Computed values

Compound  Space group  Method  Result
Hf3TaAl2C2  P3m1  DFT-HSE06  calculated band gap E_g 0.00 eV
Hf2N2Te  Immm  TPSS  directional harmonic mean hole mass ⟨1/m_h*⟩⁻¹ 0.663 m_e